Mg3WO6 (space group P2_1/c, No. 14), (10-1) face by r2SCAN -> ionization energy 7.7 eV